DFT results

Within r2SCAN meta-GGA, a single Cl atom inserted into amorphous Ru₅₀Ta₅₀ (average over simulation cells) (remark: not checked against measurements; a site's energy may be too low, if the glass itself settled; a learned potential made the glass) is found to have a zero-point correction to the solution energy at the most stable site (from Cl2 gas) of 0.03 eV.

a single H atom inserted into amorphous Pd₇₈Cu₆Si₁₆ (average over simulation cells) was studied in r2SCAN meta-GGA (remark: this method missed its lab check on diffusion barriers; leaves out a cell whose lowest site has an imaginary mode; a learned potential made the glass), where its zero-point correction to the solution energy at the most stable site (from H2 gas) equals 0.00 eV and its zero-point correction to the activation energy of diffusion equals 0.03 eV.

a single N atom inserted into amorphous MoN (average over simulation cells) was studied in r2SCAN meta-GGA (remark: not checked against measurements; a most stable site has a host atom moved to another place, and a lower one may have been missed; a learned potential made the glass), where its zero-point correction to the solution energy at the most stable site (from N2 gas) equals 0.02 eV.

Within r2SCAN meta-GGA, a single Cl atom inserted into amorphous Ti₃₇Al₂₇C₃₆ (average over simulation cells) (remark: not checked against measurements; a site's energy may be too low, if the glass itself settled; a most stable site has a host atom moved to another place, and a lower one may have been missed; a learned potential made the glass) is found to have a zero-point correction to the solution energy at the most stable site (from Cl2 gas) of 0.02 eV and a zero-point correction to the activation energy of diffusion of 0.00 eV.